{"compound": "InNbS2(11-20) surface", "space_group": "P-6m2", "system": "4.9 Å film", "method": "r²SCAN", "surface energy [J/m²]": 1.13}
{"compound": "BaPo", "space_group": "Fm-3m", "system": "(110) surface, 10.0 Å film", "method": "r²SCAN", "surface energy [J/m²]": 0.51}
{"compound": "Nb5Te4", "space_group": "I4/m", "system": "(110) surface, 14.5 Å film", "method": "PET-MAD-S 1.6 (machine-learned potential)", "surface energy [J/m²]": 0.41}
{"compound": "Cd2P3I(0 1 0) surface", "space_group": "C2/c", "system": "13.9 Å film", "method": "GGA-PBEsol", "surface energy [J/m²]": 0.83}
{"compound": "HgNaCsTe2(1 0 0) surface", "space_group": "I-4m2", "system": "4.8 Å film", "method": "r²SCAN", "surface energy [J/m²]": 0.20}
{"compound": "PdCoAs6(1 1 0) surface", "space_group": "C2/m", "system": "8.9 Å film", "method": "MACE-MPA-0 (machine-learned potential)", "surface energy [J/m²]": 0.80}
{"compound": "IrMnHf2(1 1 0) surface", "space_group": "P4/mmm", "system": "11.2 Å film", "method": "PET-OMat-S (machine-learned potential)", "surface energy [J/m²]": 2.05}
{"compound": "CdPb3S4(1 0 0) surface", "space_group": "Imm2", "system": "4.1 Å film", "method": "GGA-PBEsol", "surface energy [J/m²]": 0.25}
{"compound": "Bi2TiHf3P2(11-20) surface", "space_group": "P3m1", "system": "9.4 Å film", "method": "r2SCAN+SOC", "remark": "doubtful: it includes the strain energy of another functional's geometry", "surface energy [J/m²]": 1.48}
{"compound": "SnCu2Au2Sb(1 0 0) surface", "space_group": "I4mm", "system": "8.3 Å film", "method": "HISS", "remark": "doubtful: it includes the strain energy of another functional's geometry", "surface energy [J/m²]": 0.80}
{"compound": "WScN3(0 1 0) surface", "space_group": "P21/m", "system": "6.9 Å film", "method": "MACE-MPA-0 (machine-learned potential)", "surface energy [J/m²]": 1.11}
{"compound": "GeSi3C3Sn(0 1 0) surface", "space_group": "Amm2", "system": "6.9 Å film", "method": "PET-OMat-S (machine-learned potential)", "surface energy [J/m²]": 1.33}